Relaxed structures from a DFT study of Ru on Mg's site in MgZn3Se4 (P-43m)

They can include metastable forms and reference structures, such as a clean host or a free molecule. Learned potentials proposed many of the starting structures, and made any amorphous part.

A periodic cell (Mg11RuSe48Zn36, charge +1, atomic moments summing to 0.8 μB), relaxed in r2SCAN:
96
Lattice="5.7376 11.4751 5.7376 5.7376 5.7376 -11.4751 -5.7376 11.4751 -5.7376" pbc="T T T"
Se 1.348 18.584 -15.862
Zn 2.875 11.5 -14.335
Zn 0.019 14.388 -14.336
Zn 2.861 17.191 -14.348
Se 4.268 12.979 -12.943
Se 1.46 15.772 -12.931
Se 4.27 24.459 -12.94
Mg 0.022 11.497 -11.495
Mg 5.735 11.506 -11.476
Zn 2.882 14.373 -11.461
Mg -0.002 17.242 -11.452
Zn 2.865 20.096 -11.474
Mg 5.736 22.974 -11.475
Zn 2.884 8.61 -11.422
Se 4.27 10.035 -10
Se 1.473 12.971 -10.011
Se 7.204 12.972 -10.007
Se -1.467 15.767 -9.994
Se 4.265 15.781 -10
Se 1.469 18.712 -9.998
Se 7.236 18.693 -9.974
Se 4.27 21.5 -10.01
Se 7.2 24.458 -10.009
Zn -2.799 11.561 -8.673
Zn 5.691 8.61 -8.613
Zn -0.008 8.655 -8.588
Zn 2.862 11.504 -8.599
Zn 8.596 11.499 -8.613
Zn 0.027 14.387 -8.608
Zn 5.72 14.359 -8.62
Zn 2.865 17.242 -8.598
Zn 8.612 17.184 -8.595
Zn 5.736 20.101 -8.604
Zn 2.871 22.975 -8.613
Zn 2.8 5.826 -8.535
Se 4.261 7.235 -7.179
Se 1.478 10.03 -7.201
Se 7.202 9.994 -7.24
Se -1.443 12.972 -7.212
Se 4.272 12.967 -7.206
Se 1.472 15.778 -7.193
Se 7.184 15.771 -7.203
Se 4.26 18.718 -7.204
Se 1.467 21.513 -7.218
Se 7.242 21.467 -7.2
Se 4.274 24.462 -7.228
Se 10.126 18.574 -7.075
Mg 5.749 11.488 -5.756
Zn -2.877 14.346 -5.782
Zn 8.586 14.384 -5.765
Zn 2.884 2.918 -5.742
Mg -0.02 5.757 -5.711
Zn -2.858 8.645 -5.715
Zn 2.865 8.649 -5.708
Mg 0.022 11.505 -5.735
Zn 2.87 14.369 -5.741
Mg -0.02 17.225 -5.723
Mg 5.714 17.245 -5.735
Zn 2.848 20.11 -5.747
Se 1.464 7.232 -4.263
Se -1.457 10.034 -4.273
Se 4.28 10.041 -4.263
Se 1.476 12.975 -4.265
Se 7.223 12.983 -4.283
Se -1.505 15.731 -4.27
Se 4.256 15.776 -4.269
Se 9.985 15.885 -4.258
Se 7.18 18.714 -4.259
Se 4.277 21.5 -4.291
Se 1.454 18.72 -4.25
Zn 2.873 5.765 -2.872
Zn 0.014 8.635 -2.853
Zn 5.73 8.63 -2.864
Zn 2.878 11.506 -2.869
Zn 0.001 14.359 -2.869
Zn 5.726 14.373 -2.887
Zn 2.862 17.238 -2.864
Zn -0.028 20.121 -2.885
Zn 0.051 2.867 -2.846
Se 1.473 4.295 -1.465
Se 4.268 7.228 -1.462
Se 1.475 10.044 -1.47
Se -1.495 12.954 -1.494
Se 4.271 12.981 -1.474
Se 1.465 15.763 -1.465
Se 7.184 15.762 -1.459
Se 4.249 18.721 -1.461
Se 1.486 21.613 -1.486
Zn 2.854 8.622 -0.014
Mg 0.003 11.504 0.004
Mg 5.738 11.506 -0.02
Zn 2.871 14.364 0.002
Ru 0.006 22.837 0.003
Se 7.215 12.975 1.447
Se 4.27 10.033 1.451
Se 4.276 15.726 1.511

A periodic cell (Mg5RuSe24Zn18, charge +2), relaxed in HSE06:
48
Lattice="-5.7376 -5.7376 5.7376 -5.7376 5.7376 5.7376 -5.7376 0 -11.4751" pbc="T T T"
Zn -8.619 0.092 -8.586
Se -7.23 1.503 -7.167
Zn -8.571 -2.841 -5.817
Mg -5.756 0.01 -5.692
Zn -8.598 2.876 -5.643
Se -10.109 -4.359 -4.375
Se -7.238 -1.504 -4.276
Se -10.009 1.447 -4.274
Se -12.967 -1.447 -4.242
Zn -2.902 -0.085 -2.898
Zn -8.596 -0.018 -2.858
Zn -11.376 2.872 -2.862
Zn -11.542 -2.846 -2.837
Zn -5.73 2.841 -2.849
Se -7.227 -4.284 -1.509
Se -9.998 -1.517 -1.494
Se -4.312 -1.457 -1.465
Se -12.91 1.503 -1.506
Se -7.211 1.457 -1.465
Se -15.846 -1.342 -1.362
Se -10.02 4.298 -1.441
Zn -8.604 -2.908 -0.005
Mg -11.439 -0.001 -0.037
Mg -5.771 0.001 0.032
Zn -8.604 2.856 -0.004
Se -1.372 -1.352 1.365
Se -7.19 4.298 1.435
Se -9.982 -4.283 1.5
Se -12.898 -1.458 1.458
Se -7.211 -1.518 1.487
Se -9.996 1.456 1.457
Se -4.3 1.504 1.501
Zn -5.666 -2.845 2.827
Zn -11.478 2.841 2.84
Zn -14.307 -0.087 2.89
Zn -8.612 -0.018 2.85
Zn -5.83 2.877 2.858
Se -4.244 -1.448 4.236
Se -9.971 -1.503 4.269
Se -7.2 1.448 4.266
Se -7.101 -4.358 4.368
Zn -8.613 2.874 5.634
Ru -5.743 -5.716 5.74
Mg -11.454 0.008 5.685
Mg -5.737 -0.009 5.734
Zn -8.637 -2.842 5.809
Se -9.98 1.503 7.161
Zn -8.591 0.094 8.58

A periodic cell (Mg5RuSe24Zn18, charge +1, net moment 1 μB), relaxed in HSE06 with forces of up to 0.10 eV/Å left:
48
Lattice="-5.7376 -5.7376 5.7376 -5.7376 5.7376 5.7376 -5.7376 0 -11.4751" pbc="T T T"
Se -7.225 1.493 -7.167
Zn -8.629 -2.903 -5.783
Mg -5.758 0.003 -5.696
Zn -8.604 2.918 -5.704
Se -10.14 -4.408 -4.402
Se -12.92 -1.47 -4.287
Se -7.256 -1.506 -4.29
Se -10.02 1.502 -4.28
Zn -11.512 -2.909 -2.886
Zn -8.618 -0.002 -2.88
Zn -2.865 -0.048 -2.856
Zn -11.446 2.926 -2.878
Zn -5.726 2.853 -2.849
Se -7.233 -4.285 -1.505
Se -10.012 -1.516 -1.509
Se -4.313 -1.454 -1.469
Se -15.717 -1.331 -1.484
Se -12.912 1.499 -1.504
Se -7.211 1.452 -1.464
Se -10.019 4.298 -1.443
Zn -8.608 -2.888 -0.003
Mg -11.448 -0.003 -0.041
Mg -5.769 -0.007 0.038
Zn -8.607 2.861 -0.003
Se -7.196 4.299 1.439
Se -9.983 -4.286 1.502
Se -12.903 -1.452 1.464
Se -7.204 -1.52 1.507
Se -1.492 -1.318 1.476
Se -10.002 1.452 1.46
Se -4.307 1.497 1.497
Zn -11.489 2.851 2.843
Zn -5.703 -2.91 2.884
Zn -14.35 -0.049 2.852
Zn -8.597 -0.003 2.876
Zn -2.941 0.074 2.942
Zn -5.769 2.925 2.871
Se -9.963 -1.504 4.286
Se -4.294 -1.47 4.284
Se -7.196 1.502 4.276
Se -7.085 -4.405 4.403
Mg -11.458 0.006 5.694
Mg -5.74 0.029 5.736
Zn -8.608 2.923 5.699
Ru -5.738 5.605 5.731
Zn -8.591 -2.899 5.78
Se -9.987 1.497 7.164
Zn -8.536 0.071 8.527

A periodic cell (Mg5RuSe24Zn18, net moment 4 μB), relaxed in HSE06:
48
Lattice="-5.7376 -5.7376 5.7376 -5.7376 5.7376 5.7376 -5.7376 0 -11.4751" pbc="T T T"
Se -7.197 1.466 -7.206
Zn -8.601 -2.862 -5.745
Mg -5.732 0.007 -5.735
Zn -8.605 2.864 -5.737
Se -10.012 -4.258 -4.28
Se -7.199 -1.461 -4.274
Se -10.007 1.459 -4.274
Zn -11.478 -2.864 -2.87
Zn -8.603 -0.003 -2.869
Zn -2.864 -0.007 -2.867
Zn -11.467 2.865 -2.871
Se -7.208 -4.267 -1.477
Se -10.009 -1.462 -1.465
Se -4.272 -1.463 -1.464
Se -12.94 1.468 -1.467
Se -7.201 1.469 -1.467
Se -10.012 4.278 -1.466
Zn -8.605 -2.866 -0.004
Mg -11.474 0.004 -0.002
Mg -5.738 0.003 -0.003
Zn -8.605 2.873 -0.004
Se -10.001 -4.267 1.47
Se -12.938 -1.464 1.458
Se -7.201 -1.463 1.46
Se -10.008 1.469 1.46
Se -4.27 1.468 1.459
Se -7.199 4.277 1.46
Zn -11.475 -2.866 2.867
Zn -5.731 -2.865 2.863
Zn -14.346 -0.007 2.86
Zn -8.607 -0.003 2.862
Zn -2.861 0.005 2.86
Zn -11.471 2.872 2.864
Zn -5.741 2.865 2.864
Se -7.197 -4.258 4.273
Se -10.012 -1.459 4.268
Se -4.264 -1.459 4.263
Se -7.202 1.459 4.267
Se -4.279 4.262 4.276
Ru -5.737 -5.732 5.736
Zn -8.609 -2.863 5.736
Mg -11.479 0.007 5.73
Mg -5.737 -0.003 5.735
Zn -8.604 2.864 5.729
Se -7.209 -1.459 7.206
Se -10.012 1.466 7.2
Se -7.194 4.261 7.194
Zn -8.611 0.005 8.609

A periodic cell (Mg5RuSe24Zn18, charge -1, net moment 3 μB), relaxed in HSE06:
48
Lattice="-5.7376 -5.7376 5.7376 -5.7376 5.7376 5.7376 -5.7376 0 -11.4751" pbc="T T T"
Se -7.198 1.459 -7.218
Mg -5.736 0.003 -5.758
Zn -8.625 2.88 -5.779
Zn -8.635 -2.89 -5.719
Se -10.022 -4.283 -4.283
Se -7.196 -1.454 -4.279
Se -10.011 1.476 -4.276
Zn -11.457 -2.888 -2.898
Zn -5.736 -2.857 -2.864
Zn -8.612 0.003 -2.878
Zn -2.842 0.026 -2.853
Zn -11.514 2.881 -2.889
Se -7.196 -4.27 -1.458
Se -10.018 -1.451 -1.461
Se -4.256 -1.466 -1.469
Se -12.952 1.462 -1.46
Se -7.196 1.469 -1.468
Se -10.009 4.269 -1.479
Zn -8.605 -2.856 -0.004
Mg -11.494 0.003 0.003
Mg -5.718 0.003 -0.008
Zn -8.604 2.88 -0.004
Se -10.013 -4.269 1.452
Se -12.954 -1.468 1.463
Se -7.194 -1.451 1.456
Se -10.013 1.469 1.462
Se -4.258 1.46 1.453
Se -7.2 4.268 1.472
Zn -14.367 0.025 2.846
Zn -2.848 -0.035 2.845
Zn -11.473 -2.856 2.857
Zn -5.753 -2.888 2.891
Zn -8.599 0.003 2.872
Zn -5.695 2.88 2.882
Se -7.188 -4.282 4.276
Se -10.015 -1.454 4.274
Se -4.277 -1.464 4.276
Se -7.199 1.476 4.27
Se -4.287 4.284 4.283
Ru -5.734 -5.731 5.732
Zn -8.575 -2.89 5.712
Mg -5.737 0.004 5.735
Mg -11.474 0.004 5.754
Zn -8.584 2.882 5.771
Se -7.196 -1.464 7.193
Se -10.011 1.461 7.212
Se -7.184 4.286 7.183
Zn -8.624 -0.033 8.623

A periodic cell (Mg5RuSe24Zn18, charge +4, net moment 2 μB), relaxed in HSE06:
48
Lattice="-5.7376 -5.7376 5.7376 -5.7376 5.7376 5.7376 -5.7376 0 -11.4751" pbc="T T T"
Se -7.061 -1.303 -10.147
Se -7.224 1.494 -7.157
Zn -8.487 -2.776 -5.861
Mg -5.761 0.007 -5.664
Zn -8.521 2.798 -5.551
Se -10.14 -4.37 -4.402
Se -7.234 -1.504 -4.255
Se -10.018 1.426 -4.278
Zn -2.998 -0.15 -2.976
Zn -11.59 -2.776 -2.759
Zn -8.589 -0.024 -2.846
Zn -11.286 2.809 -2.786
Zn -5.739 2.831 -2.84
Se -7.216 -4.268 -1.508
Se -9.974 -1.526 -1.492
Se -4.33 -1.447 -1.452
Se -12.888 1.491 -1.49
Se -7.227 1.466 -1.472
Se -10.023 4.32 -1.426
Zn -8.606 -2.932 -0.003
Mg -11.391 -0.005 -0.029
Mg -5.821 -0.007 0.021
Zn -8.603 2.845 -0.003
Se -12.879 -1.444 1.446
Se -7.187 4.323 1.421
Se -9.995 -4.269 1.501
Se -7.236 -1.527 1.487
Se -9.981 1.466 1.464
Se -4.324 1.488 1.482
Zn -5.618 -2.775 2.747
Zn -8.621 -0.023 2.84
Zn -11.471 2.829 2.83
Zn -5.923 2.805 2.774
Zn -14.215 -0.15 2.969
Zn -2.959 0.168 2.957
Se -9.979 -1.502 4.249
Se -4.24 -1.461 4.236
Se -7.19 1.426 4.271
Se -7.071 -4.373 4.4
Zn -8.681 2.802 5.546
Ru -5.742 -5.694 5.742
Mg -11.45 0.01 5.658
Mg -5.733 -0.028 5.731
Zn -8.724 -2.774 5.855
Se -7.228 -1.456 7.228
Se -9.983 1.494 7.152
Zn -8.504 0.171 8.504
Se -10.161 -1.288 10.152

A periodic cell (Mg5RuSe24Zn18, charge -2, net moment 2 μB), relaxed in HSE06 with forces of up to 0.13 eV/Å left:
48
Lattice="-5.7376 -5.7376 5.7376 -5.7376 5.7376 5.7376 -5.7376 0 -11.4751" pbc="T T T"
Se -7.204 1.496 -7.277
Se -9.908 -1.458 -7.212
Mg -5.751 0.05 -5.801
Zn -8.646 2.913 -5.826
Zn -8.539 -2.822 -5.688
Se -9.978 -4.272 -4.353
Se -10.027 1.493 -4.325
Se -7.137 -1.396 -4.245
Zn -11.414 -2.903 -2.951
Zn -11.535 2.937 -2.969
Zn -2.972 -0.007 -2.853
Zn -8.623 0.052 -2.895
Zn -5.756 -2.869 -2.823
Se -10.032 -1.426 -1.505
Se -12.926 1.492 -1.516
Se -7.217 1.509 -1.481
Se -10.03 4.288 -1.507
Se -7.253 -4.247 -1.437
Se -4.318 -1.485 -1.412
Zn -8.593 -2.74 0.043
Mg -11.492 0.034 -0.033
Mg -5.829 -0.018 0.042
Zn -8.629 2.907 -0.007
Se -1.327 -1.312 1.303
Se -10.061 -4.229 1.414
Se -12.966 -1.441 1.427
Se -7.176 -1.492 1.524
Se -10.045 1.501 1.459
Se -4.322 1.455 1.477
Se -7.244 4.286 1.489
Zn -14.375 0.048 2.829
Zn -8.591 -0.026 2.801
Zn -2.805 -0.043 2.763
Zn -11.482 -2.816 2.85
Zn -5.724 2.896 2.913
Zn -4.979 -3.792 3.799
Se -7.444 -4.194 4.171
Se -10.085 -1.378 4.282
Se -7.231 1.481 4.262
Ru -5.705 -5.458 5.464
Mg -5.711 -0.02 5.646
Zn -8.694 -2.882 5.721
Mg -11.515 0.071 5.807
Zn -8.539 2.932 5.8
Se -7.145 -1.511 7.11
Se -9.937 1.46 7.201
Zn -8.542 -0.084 8.525
Se -10.014 -1.389 9.979

A periodic cell (Mg5RuSe24Zn18, charge -4), relaxed in HSE06:
48
Lattice="-5.7376 -5.7376 5.7376 -5.7376 5.7376 5.7376 -5.7376 0 -11.4751" pbc="T T T"
Se -7.169 1.457 -7.314
Se -9.894 -1.424 -7.233
Zn -8.646 2.884 -5.912
Mg -5.763 0.021 -5.809
Zn -8.65 -2.913 -5.697
Se -10.062 -4.341 -4.358
Se -7.182 -1.423 -4.254
Se -10.018 1.496 -4.324
Zn -11.369 -2.905 -2.955
Zn -11.572 2.967 -3.01
Zn -8.623 0.066 -2.894
Zn -5.788 -2.859 -2.811
Zn -2.974 0.033 -2.835
Se -10.018 -1.371 -1.465
Se -12.928 1.495 -1.523
Se -7.201 1.514 -1.47
Se -10.018 4.266 -1.496
Se -7.253 -4.218 -1.384
Se -4.325 -1.501 -1.43
Mg -5.803 -0.031 0.041
Mg -11.521 0.057 -0.013
Zn -8.612 2.924 0.013
Zn -8.614 -2.714 0.065
Se -10.098 -4.206 1.395
Se -13.008 -1.427 1.414
Se -4.3 1.433 1.449
Se -7.194 -1.469 1.544
Se -10.053 1.516 1.469
Se -7.228 4.29 1.514
Zn -2.755 -0.08 2.702
Zn -11.513 -2.781 2.822
Zn -8.603 0.003 2.828
Zn -14.401 0.103 2.839
Zn -5.65 2.884 2.924
Zn -4.957 -3.819 3.818
Se -7.43 -4.299 4.274
Se -10.129 -1.346 4.26
Se -7.208 1.476 4.256
Ru -5.615 -5.47 5.454
Zn -8.688 -2.889 5.672
Mg -5.703 -0.037 5.661
Mg -11.503 0.096 5.846
Zn -8.493 2.951 5.801
Se -6.988 4.482 6.939
Se -7.152 -1.53 7.116
Se -9.892 1.472 7.187
Zn -8.582 -0.127 8.573
Se -10.063 -1.377 10.031

A periodic cell (Mg5RuSe24Zn18, charge -3, net moment 1 μB), relaxed in HSE06:
48
Lattice="-5.7376 -5.7376 5.7376 -5.7376 5.7376 5.7376 -5.7376 0 -11.4751" pbc="T T T"
Se -7.196 1.517 -7.296
Se -9.866 -1.384 -7.22
Zn -8.666 2.939 -5.871
Mg -5.781 0.035 -5.828
Zn -8.585 -2.877 -5.711
Se -9.94 -4.339 -4.329
Se -7.161 -1.419 -4.257
Se -10.019 1.503 -4.331
Zn -11.387 -2.934 -2.998
Zn -11.552 2.981 -3.015
Zn -3.029 -0.034 -2.885
Zn -8.625 0.053 -2.909
Zn -5.774 -2.876 -2.825
Se -10.025 -1.427 -1.52
Se -12.911 1.501 -1.545
Se -7.21 1.504 -1.488
Se -10.023 4.271 -1.495
Se -7.229 -4.243 -1.396
Se -4.342 -1.503 -1.416
Mg -11.499 0.034 -0.05
Zn -8.603 -2.736 0.044
Mg -5.816 -0.008 0.045
Zn -8.622 2.897 -0.004
Se -1.286 -1.24 1.235
Se -10.094 -4.227 1.373
Se -12.958 -1.442 1.423
Se -7.197 -1.47 1.522
Se -10.052 1.492 1.456
Se -4.321 1.478 1.47
Se -7.24 4.279 1.484
Zn -2.772 -0.023 2.721
Zn -11.477 -2.812 2.837
Zn -8.6 -0.012 2.822
Zn -14.34 0.044 2.87
Zn -5.683 2.93 2.943
Zn -4.967 -3.731 3.817
Se -7.476 -4.262 4.101
Se -10.085 -1.385 4.284
Se -7.219 1.488 4.255
Ru -5.712 -5.307 5.501
Zn -8.653 -2.938 5.673
Mg -5.714 -0.017 5.657
Mg -11.48 0.078 5.843
Zn -8.508 2.959 5.805
Se -7.16 -1.525 7.109
Se -9.896 1.479 7.209
Zn -8.578 -0.116 8.572
Se -10.09 -1.317 10.062

A periodic cell (Mg5RuSe24Zn18, charge +3, net moment 1 μB), relaxed in HSE06:
48
Lattice="-5.7376 -5.7376 5.7376 -5.7376 5.7376 5.7376 -5.7376 0 -11.4751" pbc="T T T"
Se -7.221 1.495 -7.173
Zn -8.512 -2.815 -5.853
Mg -5.75 0.009 -5.687
Zn -8.552 2.844 -5.612
Se -10.13 -4.357 -4.407
Se -12.808 4.383 -4.401
Se -12.958 -1.461 -4.253
Se -7.23 -1.504 -4.278
Se -10.001 1.439 -4.288
Zn -2.958 -0.13 -2.953
Zn -8.584 -0.022 -2.859
Zn -5.729 2.838 -2.851
Zn -11.33 2.857 -2.855
Zn -11.547 -2.831 -2.819
Se -7.217 -4.274 -1.517
Se -9.983 -1.524 -1.506
Se -4.325 -1.453 -1.463
Se -12.883 1.495 -1.516
Se -7.213 1.462 -1.476
Se -10.015 4.306 -1.442
Zn -8.597 -2.913 -0.012
Mg -11.405 -0.002 -0.044
Mg -5.792 0.001 0.023
Zn -8.599 2.851 -0.012
Se -12.875 -1.453 1.442
Se -7.187 4.308 1.421
Se -9.981 -4.272 1.494
Se -7.211 -1.525 1.483
Se -9.983 1.46 1.454
Se -4.317 1.5 1.496
Zn -5.647 -2.83 2.793
Zn -8.611 -0.024 2.837
Zn -11.468 2.836 2.827
Zn -5.867 2.865 2.834
Zn -14.243 -0.133 2.932
Zn -2.923 0.129 2.918
Se -4.236 -1.465 4.23
Se -9.968 -1.504 4.256
Se -7.194 1.439 4.264
Se -7.069 -4.355 4.385
Se -4.405 4.395 4.393
Zn -8.647 2.84 5.586
Ru -5.741 -5.712 5.735
Mg -11.45 0.005 5.666
Mg -5.729 -0.017 5.726
Zn -8.681 -2.817 5.829
Se -9.976 1.491 7.154
Zn -8.534 0.126 8.533

A periodic cell (Mg5RuSe24Zn18, net moment 2 μB), relaxed in HSE06:
48
Lattice="-5.7376 -5.7376 5.7376 -5.7376 5.7376 5.7376 -5.7376 0 -11.4751" pbc="T T T"
Se -7.243 1.496 -7.183
Zn -8.632 -2.941 -5.739
Mg -5.78 -0.002 -5.741
Zn -8.629 2.95 -5.74
Se -10.007 -4.406 -4.264
Se -7.239 -1.495 -4.287
Se -10.019 1.508 -4.29
Zn -11.466 -2.936 -2.893
Zn -14.277 0.022 -2.93
Zn -8.621 0.006 -2.894
Zn -2.915 -0.033 -2.922
Zn -11.474 2.946 -2.903
Zn -5.726 2.863 -2.864
Se -10.01 -1.488 -1.499
Se -4.303 -1.453 -1.473
Se -12.906 1.493 -1.503
Se -7.206 1.453 -1.475
Se -7.182 -4.271 -1.447
Se -10.01 4.279 -1.441
Zn -8.605 -2.863 -0.003
Mg -11.457 0.004 -0.03
Mg -5.755 0.001 0.025
Zn -8.604 2.853 -0.003
Se -10.03 -4.271 1.44
Se -7.2 4.281 1.435
Se -12.907 -1.453 1.468
Se -7.2 -1.491 1.497
Se -1.472 -1.313 1.468
Se -10.003 1.454 1.468
Se -4.304 1.49 1.493
Zn -5.743 -2.939 2.888
Zn -14.295 -0.034 2.916
Zn -8.588 0.007 2.888
Zn -2.932 0.026 2.922
Zn -11.483 2.862 2.857
Zn -5.734 2.943 2.892
Se -7.209 -4.406 4.264
Se -9.974 -1.491 4.281
Se -4.298 -1.506 4.294
Se -7.19 1.508 4.283
Zn -8.581 -2.938 5.731
Mg -11.431 0.002 5.737
Mg -5.736 0.012 5.734
Zn -8.577 2.953 5.731
Se -7.173 -1.506 7.173
Se -9.963 1.499 7.178
Se -9.996 -1.324 9.995
Ru -11.472 0.003 11.471

A periodic cell (Mg5RuSe24Zn18, charge +4, net moment 2 μB), relaxed in DD-RSH-CAM:
48
Lattice="-5.7376 -5.7376 5.7376 -5.7376 5.7376 5.7376 -5.7376 0 -11.4751" pbc="T T T"
Se -7.054 -1.299 -10.155
Se -7.217 1.481 -7.152
Zn -8.479 -2.775 -5.862
Mg -5.76 0.008 -5.659
Zn -8.518 2.795 -5.55
Se -10.147 -4.384 -4.409
Se -7.227 -1.495 -4.259
Se -10.027 1.419 -4.287
Zn -3.001 -0.153 -2.98
Zn -11.592 -2.774 -2.751
Zn -8.589 -0.018 -2.846
Zn -11.283 2.804 -2.781
Zn -5.742 2.836 -2.843
Se -7.208 -4.271 -1.502
Se -9.978 -1.517 -1.486
Se -12.882 1.477 -1.482
Se -7.223 1.466 -1.466
Se -4.337 -1.436 -1.44
Se -10.034 4.332 -1.419
Zn -8.606 -2.93 -0.003
Mg -11.384 -0.003 -0.026
Mg -5.828 -0.005 0.018
Zn -8.603 2.855 -0.003
Se -12.873 -1.433 1.434
Se -7.175 4.334 1.415
Se -10.003 -4.271 1.495
Se -7.232 -1.518 1.48
Se -9.985 1.466 1.458
Se -4.33 1.475 1.473
Zn -5.616 -2.773 2.74
Zn -8.621 -0.018 2.84
Zn -11.468 2.834 2.834
Zn -5.925 2.802 2.77
Zn -14.211 -0.153 2.973
Zn -2.964 0.165 2.96
Se -4.25 -1.462 4.247
Se -9.985 -1.493 4.252
Se -7.181 1.419 4.28
Se -7.062 -4.386 4.406
Zn -8.685 2.798 5.545
Ru -5.743 -5.697 5.742
Mg -11.451 0.011 5.653
Mg -5.733 -0.03 5.731
Zn -8.731 -2.774 5.856
Se -9.991 1.481 7.147
Se -7.218 -1.457 7.217
Zn -8.5 0.168 8.501
Se -10.169 -1.284 10.162

A periodic cell (Mg5RuSe24Zn18, charge +3, net moment 1 μB), relaxed in DD-RSH-CAM:
48
Lattice="-5.7376 -5.7376 5.7376 -5.7376 5.7376 5.7376 -5.7376 0 -11.4751" pbc="T T T"
Se -7.214 1.484 -7.166
Zn -8.508 -2.817 -5.853
Mg -5.75 0.01 -5.683
Zn -8.551 2.842 -5.612
Se -10.139 -4.365 -4.414
Se -12.799 4.388 -4.409
Se -7.223 -1.497 -4.282
Se -10.009 1.43 -4.296
Zn -2.958 -0.128 -2.951
Zn -8.585 -0.018 -2.86
Zn -5.73 2.841 -2.852
Zn -11.327 2.854 -2.851
Zn -11.551 -2.83 -2.814
Se -7.209 -4.279 -1.511
Se -9.988 -1.517 -1.5
Se -4.331 -1.443 -1.453
Se -12.876 1.483 -1.509
Se -7.208 1.459 -1.469
Se -10.024 4.317 -1.435
Zn -8.597 -2.912 -0.013
Mg -11.4 -0.002 -0.043
Mg -5.797 0.002 0.023
Zn -8.599 2.856 -0.012
Se -12.869 -1.443 1.432
Se -9.988 1.456 1.447
Se -7.178 4.318 1.414
Se -9.989 -4.277 1.487
Se -7.206 -1.518 1.477
Se -4.324 1.488 1.489
Zn -5.644 -2.829 2.789
Zn -8.61 -0.02 2.838
Zn -11.467 2.839 2.828
Zn -5.87 2.861 2.83
Zn -14.243 -0.131 2.93
Zn -2.924 0.127 2.918
Se -4.244 -1.461 4.239
Se -9.974 -1.497 4.26
Se -7.186 1.43 4.273
Se -7.06 -4.363 4.392
Se -4.414 4.4 4.4
Zn -8.649 2.838 5.585
Ru -5.741 -5.714 5.735
Mg -11.449 0.006 5.663
Mg -5.729 -0.02 5.726
Zn -8.685 -2.819 5.83
Se -9.983 1.48 7.147
Se -7.213 -1.458 7.213
Zn -8.534 0.124 8.534

A periodic cell (Mg5RuSe24Zn18, charge +2), relaxed in DD-RSH-CAM:
48
Lattice="-5.7376 -5.7376 5.7376 -5.7376 5.7376 5.7376 -5.7376 0 -11.4751" pbc="T T T"
Zn -8.619 0.092 -8.585
Se -7.223 1.494 -7.16
Zn -8.57 -2.842 -5.817
Mg -5.757 0.01 -5.689
Zn -8.597 2.875 -5.642
Se -10.115 -4.367 -4.382
Se -7.231 -1.496 -4.282
Se -10.016 1.438 -4.281
Se -12.96 -1.442 -4.249
Zn -2.902 -0.085 -2.898
Zn -8.596 -0.016 -2.857
Zn -11.376 2.871 -2.862
Zn -11.542 -2.846 -2.836
Zn -5.731 2.844 -2.85
Se -7.22 -4.289 -1.503
Se -10.004 -1.51 -1.488
Se -4.319 -1.448 -1.456
Se -12.903 1.493 -1.499
Se -7.205 1.452 -1.458
Se -15.854 -1.336 -1.355
Se -10.029 4.307 -1.434
Zn -8.604 -2.907 -0.005
Mg -11.436 -0.001 -0.036
Mg -5.774 0.001 0.031
Zn -8.604 2.86 -0.004
Se -12.891 -1.449 1.449
Se -1.364 -1.345 1.357
Se -7.181 4.307 1.427
Se -9.989 -4.288 1.494
Se -7.205 -1.511 1.481
Se -10.002 1.452 1.45
Se -4.308 1.494 1.494
Zn -5.666 -2.846 2.826
Zn -11.477 2.843 2.842
Zn -14.307 -0.086 2.89
Zn -8.612 -0.016 2.85
Zn -5.83 2.877 2.857
Se -4.251 -1.444 4.244
Se -9.978 -1.496 4.274
Se -7.192 1.44 4.273
Se -7.094 -4.366 4.374
Zn -8.613 2.873 5.633
Ru -5.743 -5.717 5.74
Mg -11.454 0.009 5.682
Mg -5.737 -0.012 5.734
Zn -8.638 -2.843 5.808
Se -9.987 1.494 7.154
Zn -8.59 0.094 8.579

A periodic cell (Mg5RuSe24Zn18, charge +1, net moment 1 μB), relaxed in DD-RSH-CAM:
48
Lattice="-5.7376 -5.7376 5.7376 -5.7376 5.7376 5.7376 -5.7376 0 -11.4751" pbc="T T T"
Zn -8.687 0.081 -8.524
Se -7.215 1.484 -7.158
Zn -8.626 -2.902 -5.784
Mg -5.756 0.002 -5.693
Zn -8.601 2.916 -5.704
Se -10.14 -4.409 -4.402
Se -12.91 -1.466 -4.297
Se -7.25 -1.5 -4.294
Se -10.026 1.497 -4.285
Zn -11.512 -2.908 -2.882
Zn -8.618 0.001 -2.88
Zn -2.868 -0.047 -2.858
Zn -11.447 2.925 -2.875
Zn -5.727 2.853 -2.849
Se -7.225 -4.29 -1.499
Se -10.016 -1.509 -1.503
Se -4.321 -1.447 -1.463
Se -15.704 -1.332 -1.497
Se -7.206 1.446 -1.458
Se -12.903 1.491 -1.494
Se -10.025 4.305 -1.436
Zn -8.608 -2.888 -0.003
Mg -11.445 -0.004 -0.04
Mg -5.772 -0.009 0.036
Zn -8.607 2.861 -0.003
Se -7.19 4.305 1.432
Se -9.99 -4.29 1.495
Se -7.2 -1.514 1.501
Se -12.896 -1.446 1.457
Se -1.504 -1.317 1.488
Se -10.007 1.446 1.454
Se -4.316 1.488 1.487
Zn -11.488 2.852 2.843
Zn -5.703 -2.909 2.881
Zn -14.347 -0.048 2.855
Zn -8.597 0 2.876
Zn -5.768 2.923 2.868
Se -9.969 -1.497 4.29
Se -4.304 -1.466 4.293
Se -7.191 1.497 4.281
Se -7.085 -4.406 4.404
Mg -11.459 0.005 5.692
Mg -5.74 0.031 5.735
Zn -8.611 2.921 5.699
Ru -5.737 5.598 5.731
Zn -8.594 -2.898 5.781
Se -9.996 1.488 7.155
Zn -8.527 0.078 8.518
